Simulation summary

Compound  Space group  System  Functional  Remark  Result
cotunnite-type calcium hydride  No. 62  electron carriers  HSE06+SOC  -  Seebeck coefficient α for a doping density of 1e+18/cm³ at 600 K -660 uV/K; Seebeck coefficient α for a doping density of 1e+19/cm³ at 600 K -462 uV/K; Seebeck coefficient α for a doping density of 1e+20/cm³ at 600 K -268 uV/K; Seebeck coefficient α for a doping density of 1e+21/cm³ at 600 K -103 uV/K
ZnGaAlTe4  No. 82  electron carriers  r2SCAN+SOC  -  Seebeck coefficient α for a doping density of 1e+18/cm³ at 600 K -477 uV/K; Seebeck coefficient α for a doping density of 1e+19/cm³ at 600 K -283 uV/K; Seebeck coefficient α for a doping density of 1e+20/cm³ at 600 K -126 uV/K; Seebeck coefficient α for a doping density of 1e+21/cm³ at 600 K -65 uV/K
Ba3Ga2HfO8  No. 164  electron carriers  r2SCAN+SOC  -  Seebeck coefficient α for a doping density of 1e+18/cm³ at 600 K -477 uV/K; Seebeck coefficient α for a doping density of 1e+19/cm³ at 600 K -282 uV/K; Seebeck coefficient α for a doping density of 1e+20/cm³ at 600 K -111 uV/K; Seebeck coefficient α for a doping density of 1e+21/cm³ at 600 K -54 uV/K
CdGaAsS  R3m  electrons  HSE06+SOC  -  Seebeck coefficient α for a doping density of 1e+18/cm³ at 600 K -282 uV/K; Seebeck coefficient α for a doping density of 1e+19/cm³ at 600 K -116 uV/K
BTe  No. 166  electron carriers  HSE06+SOC  -  Seebeck coefficient α for a doping density of 1e+18/cm³ at 600 K -686 uV/K; Seebeck coefficient α for a doping density of 1e+19/cm³ at 600 K -488 uV/K; Seebeck coefficient α for a doping density of 1e+20/cm³ at 600 K -298 uV/K; Seebeck coefficient α for a doping density of 1e+21/cm³ at 600 K -125 uV/K
Sr3MgTa2O9 (strontium magnesium tantalate)  No. 164  electron carriers  r2SCAN+SOC  -  Seebeck coefficient α for a doping density of 1e+18/cm³ at 600 K -586 uV/K; Seebeck coefficient α for a doping density of 1e+19/cm³ at 600 K -390 uV/K; Seebeck coefficient α for a doping density of 1e+20/cm³ at 600 K -217 uV/K; Seebeck coefficient α for a doping density of 1e+21/cm³ at 600 K -108 uV/K
anatase titania  No. 141  electron carriers  r2SCAN+SOC  -  Seebeck coefficient α for a doping density of 1e+18/cm³ at 600 K -577 uV/K; Seebeck coefficient α for a doping density of 1e+19/cm³ at 600 K -380 uV/K; Seebeck coefficient α for a doping density of 1e+20/cm³ at 600 K -192 uV/K; Seebeck coefficient α for a doping density of 1e+21/cm³ at 600 K -61 uV/K
CaLa2PdO6  No. 14  p-type transport  HSE06+SOC  -  Seebeck coefficient α for a doping density of 1e+18/cm³ at 600 K 792 uV/K; Seebeck coefficient α for a doping density of 1e+19/cm³ at 600 K 593 uV/K; Seebeck coefficient α for a doping density of 1e+20/cm³ at 600 K 395 uV/K; Seebeck coefficient α for a doping density of 1e+21/cm³ at 600 K 199 uV/K
Cu2MgGeSe4  No. 121  electron carriers  HSE06+SOC  -  Seebeck coefficient α for a doping density of 1e+18/cm³ at 600 K -348 uV/K; Seebeck coefficient α for a doping density of 1e+19/cm³ at 600 K -172 uV/K; Seebeck coefficient α for a doping density of 1e+20/cm³ at 600 K -97 uV/K
BaCaAg2P2  No. 164  electron carriers  r2SCAN+SOC  The undoped crystal's own electrons and holes change the coefficient by 10 μV/K or more up to 10¹⁸ per cm³ at 300 K, up to 10¹⁹ at 600 K and up to 10²⁰ at 900 K, and the second set's often at heavier doping and lower temperature too. Those values, of which some even have their sign reversed, hang on the gap, and on giving electrons and holes the same relaxation time. r2SCAN usually makes a gap too narrow. HSE06 gives these bands a gap of 0.56 eV  Seebeck coefficient α for a doping density of 1e+18/cm³ at 600 K 100 uV/K; Seebeck coefficient α for a doping density of 1e+19/cm³ at 600 K -190 uV/K; Seebeck coefficient α for a doping density of 1e+20/cm³ at 600 K -261 uV/K; Seebeck coefficient α for a doping density of 1e+21/cm³ at 600 K -103 uV/K
CsNaTiO3  Cmcm  holes  HSE06+SOC  -  Seebeck coefficient α for a doping density of 1e+18/cm³ at 600 K 776 uV/K; Seebeck coefficient α for a doping density of 1e+19/cm³ at 600 K 577 uV/K; Seebeck coefficient α for a doping density of 1e+20/cm³ at 600 K 379 uV/K; Seebeck coefficient α for a doping density of 1e+21/cm³ at 600 K 182 uV/K
Ba(PF6)2  P-4m2  electrons  r2SCAN+SOC  -  Seebeck coefficient α for a doping density of 1e+18/cm³ at 600 K -528 uV/K; Seebeck coefficient α for a doping density of 1e+19/cm³ at 600 K -332 uV/K; Seebeck coefficient α for a doping density of 1e+20/cm³ at 600 K -150 uV/K
LiLa4CuO8  No. 65  electron carriers  HSE06+SOC  -  Seebeck coefficient α for a doping density of 1e+18/cm³ at 600 K -726 uV/K; Seebeck coefficient α for a doping density of 1e+19/cm³ at 600 K -527 uV/K; Seebeck coefficient α for a doping density of 1e+20/cm³ at 600 K -329 uV/K; Seebeck coefficient α for a doping density of 1e+21/cm³ at 600 K -133 uV/K
Ca2PN3  No. 64  electron carriers  r2SCAN+SOC  -  Seebeck coefficient α for a doping density of 1e+18/cm³ at 600 K -592 uV/K; Seebeck coefficient α for a doping density of 1e+19/cm³ at 600 K -396 uV/K; Seebeck coefficient α for a doping density of 1e+20/cm³ at 600 K -223 uV/K; Seebeck coefficient α for a doping density of 1e+21/cm³ at 600 K -104 uV/K
tetragonal lanthanum niobate  -  electron carriers  r2SCAN+SOC  -  Seebeck coefficient α for a doping density of 1e+18/cm³ at 600 K -811 uV/K; Seebeck coefficient α for a doping density of 1e+19/cm³ at 600 K -612 uV/K; Seebeck coefficient α for a doping density of 1e+20/cm³ at 600 K -414 uV/K; Seebeck coefficient α for a doping density of 1e+21/cm³ at 600 K -215 uV/K
BaAl4Sb2O12  No. 87  p-type transport  r2SCAN+SOC  -  Seebeck coefficient α for a doping density of 1e+18/cm³ at 600 K 676 uV/K; Seebeck coefficient α for a doping density of 1e+19/cm³ at 600 K 477 uV/K; Seebeck coefficient α for a doping density of 1e+20/cm³ at 600 K 281 uV/K; Seebeck coefficient α for a doping density of 1e+21/cm³ at 600 K 94 uV/K
AgCu2SbSe4  No. 121  p-type transport  r2SCAN+SOC  The undoped crystal's own electrons and holes change the coefficient by 10 μV/K or more up to 10²⁰ per cm³ at 300 K, up to 10²⁰ at 600 K and up to 10²¹ at 900 K, and the second set's often at heavier doping and lower temperature too. Those values, of which some even have their sign reversed, hang on the overlap, and on giving electrons and holes the same relaxation time. r2SCAN can close a real gap  Seebeck coefficient α for a doping density of 1e+18/cm³ at 600 K 10 uV/K; Seebeck coefficient α for a doping density of 1e+19/cm³ at 600 K 18 uV/K; Seebeck coefficient α for a doping density of 1e+20/cm³ at 600 K 82 uV/K; Seebeck coefficient α for a doping density of 1e+21/cm³ at 600 K 107 uV/K
KNaSe  No. 62  electron carriers  HSE06+SOC  -  Seebeck coefficient α for a doping density of 1e+18/cm³ at 600 K -408 uV/K; Seebeck coefficient α for a doping density of 1e+19/cm³ at 600 K -218 uV/K; Seebeck coefficient α for a doping density of 1e+20/cm³ at 600 K -73 uV/K
TbAgSe2  No. 109  p-type transport  r2SCAN+SOC  The undoped crystal's own electrons and holes change the coefficient by 10 μV/K or more up to 10¹⁸ per cm³ at 900 K, and the second set's often at heavier doping and lower temperature too. Those values hang on the gap, and on giving electrons and holes the same relaxation time. r2SCAN usually makes a gap too narrow. In the DFT code and without spin-orbit coupling, HSE06 gives these bands a gap of 1.43 eV  Seebeck coefficient α for a doping density of 1e+18/cm³ at 600 K 636 uV/K; Seebeck coefficient α for a doping density of 1e+19/cm³ at 600 K 438 uV/K; Seebeck coefficient α for a doping density of 1e+20/cm³ at 600 K 242 uV/K; Seebeck coefficient α for a doping density of 1e+21/cm³ at 600 K 66 uV/K
Mg2TiIr5B2  No. 127  electron carriers  r2SCAN+SOC  The undoped crystal's own electrons and holes change the coefficient by 10 μV/K or more up to 10²¹ per cm³ at 300 K, up to 10²¹ at 600 K and up to 10²¹ at 900 K, and the second set's often at heavier doping and lower temperature too. Those values, of which some even have their sign reversed, hang on the overlap, and on giving electrons and holes the same relaxation time. r2SCAN can close a real gap  Seebeck coefficient α for a doping density of 1e+18/cm³ at 600 K 11 uV/K; Seebeck coefficient α for a doping density of 1e+19/cm³ at 600 K 11 uV/K; Seebeck coefficient α for a doping density of 1e+20/cm³ at 600 K 11 uV/K; Seebeck coefficient α for a doping density of 1e+21/cm³ at 600 K 10 uV/K
La2ZnSnS5  No. 36  electron carriers  HSE06+SOC  -  Seebeck coefficient α for a doping density of 1e+18/cm³ at 600 K -573 uV/K; Seebeck coefficient α for a doping density of 1e+19/cm³ at 600 K -375 uV/K; Seebeck coefficient α for a doping density of 1e+20/cm³ at 600 K -186 uV/K; Seebeck coefficient α for a doping density of 1e+21/cm³ at 600 K -40 uV/K
PbSbF7  No. 2  p-type transport  HSE06+SOC  -  Seebeck coefficient α for a doping density of 1e+18/cm³ at 600 K 765 uV/K; Seebeck coefficient α for a doping density of 1e+19/cm³ at 600 K 567 uV/K; Seebeck coefficient α for a doping density of 1e+20/cm³ at 600 K 370 uV/K; Seebeck coefficient α for a doping density of 1e+21/cm³ at 600 K 182 uV/K
type-II clathrate germanium  -  electron carriers  r2SCAN+SOC  The undoped crystal's own electrons and holes change the coefficient by 10 μV/K or more up to 10¹⁸ per cm³ at 900 K, and the second set's often at heavier doping and lower temperature too. Those values hang on the gap, and on giving electrons and holes the same relaxation time. r2SCAN usually makes a gap too narrow. In the DFT code and without spin-orbit coupling, HSE06 gives these bands a gap of 1.43 eV  Seebeck coefficient α for a doping density of 1e+18/cm³ at 600 K -491 uV/K; Seebeck coefficient α for a doping density of 1e+19/cm³ at 600 K -296 uV/K; Seebeck coefficient α for a doping density of 1e+20/cm³ at 600 K -123 uV/K
langasite-type BNGS  -  p-type transport  r2SCAN+SOC  The holes are so heavy that they may hop rather than move in bands, which the calculation assumes  Seebeck coefficient α for a doping density of 1e+18/cm³ at 600 K 779 uV/K; Seebeck coefficient α for a doping density of 1e+19/cm³ at 600 K 580 uV/K; Seebeck coefficient α for a doping density of 1e+20/cm³ at 600 K 382 uV/K; Seebeck coefficient α for a doping density of 1e+21/cm³ at 600 K 186 uV/K